the RPA on the spins' coupling (on r²SCAN+U's orbitals) predicts that 2H-BaMnO3 [P63/mmc, #194] has a RPA energy gain of ferromagnetic over antiparallel alignment of -126 meV per magnetic atom.